DFT results

Formula, Symmetry, Case, measured, Method, Remark, Formation energy per atom [eV per atom]
Cs2AgNbSe4, Fddd, -, -, r²SCAN, -, -1.15
HfMoSi2C4, P3m1, -, -, PET-OMat-S (machine-learned potential), -, 0.06
V2RhC, P63/mmc, -, -, MACE-MPA-0 (machine-learned potential), -, -0.53
rhombohedral lanthanum iridium oxide La6IrO12, "R-3, no. 148", -, -, HSE06, -, -2.96
hexagonal BaMgBO3F, "P-6, no. 174", -, -, RPA@r²SCAN, -, -3.24
Sc10CuAu, I4/mmm, -, -, PET-OMat-S (machine-learned potential), -, -0.13
cubic nickel zinc antimonide Ni2ZnSb, "Fm-3m, no. 225", -, -, r²SCAN, -, -0.08
rhombohedral strontium gold arsenide Sr2AuAs, "R-3m, no. 166", -, -, TPSS, -, -0.90
orthorhombic Br4I3Cl, "Imm2, no. 44", -, -, r²SCAN+D3(BJ), doubtful: it relaxed to a cell whose proportions differ from the given one's by over 8%, -0.33
α-MgCl2, -, -, formation enthalpy -641 kJ/mol (trigonal), LDA, -, -2.21
Zr2Co2BiSb, P-4m2, 1 + 1 superlattice, -, r²SCAN, -, -0.60
orthorhombic PbMg3SeTe3, "Pmm2, no. 25", -, -, r²SCAN+rVV10, -, -0.87
monoclinic LuNbS2O2, "C2, no. 5", -, -, r²SCAN, -, -2.32
monoclinic nickel magnesium antimonide Ni4MgSb, "C2/m, no. 12", -, -, HSE06, -, -0.13
monoclinic Sr2Zn2In2Al3Ga, "C2, no. 5", -, -, PBEsol, -, -0.29
NbBiO5, P4/n, -, -, r²SCAN+rVV10, -, -1.74
Rb3RhF6, R-3, -, -, PBEsol, -, -2.36
Pb5SSe3Te, R3m, -, -, LDA, -, -0.50
trigonal BaMg2SbBi, "P3m1, no. 156", -, -, PET-OMAD-S (machine-learned potential), -, -0.71
rhombohedral LaYSeTe, "R3m, no. 160", -, -, LDA, -, -1.76
Au3SbSe4, I-42m, -, -, r²SCAN, -, 0.03
monoclinic lanthanum copper tin sulfide LaCuSnS3, "P21/m, no. 11", -, -, SevenNet-l3i5 (machine-learned potential), doubtful: it relaxed to a cell whose proportions differ from the given one's by over 8%, -1.08
rhombohedral zirconium mercury selenide ZrHgSe2, "R-3m, no. 166", -, -, LDA, doubtful: it includes the strain energy of another functional's geometry, -0.90
orthorhombic hafnium tantalum boride HfTaB2, "Amm2, no. 38", -, -, optB88-vdW, -, -0.75
tetragonal Mo-Ru-Al compound MoRuAl, "I4mm, no. 107", -, -, TM, -, -0.37
rhombohedral Cs2CaS2O8, "R-3m, no. 166", -, -, PBEsol, -, -2.09
trigonal La-In-Ga compound La3In2Ga, "P-3m1, no. 164", -, -, PBEsol, -, -0.53
cubic strontium tin oxide Sr6SnO8, "Fm-3m, no. 225", -, -, rev-vdW-DF2, doubtful: it includes the strain energy of another functional's geometry, -2.78
TiWPtAl3, Amm2, -, -, r²SCAN+SOC, -, -0.51
hexagonal Y-Zr-Zn compound YZrZn6, "P-6m2, no. 187", -, -, OFR2, doubtful: it includes the strain energy of another functional's geometry, -0.30
BaLa3Pd, I4mm, -, -, HSE06, -, -0.19
tetragonal La-Ag-Mg-Al compound LaAgMgAl4, "P4/mmm, no. 123", -, -, PET-OMAD-S (machine-learned potential), -, -0.14